strained cells' levels (r2SCAN, without spin-orbit coupling) predicts that CuAgP4 in P21/c (temperature: 600, bands: hse06, carriers: holes, doping: 19) has a deformation potential constant for holes of 2.1 eV.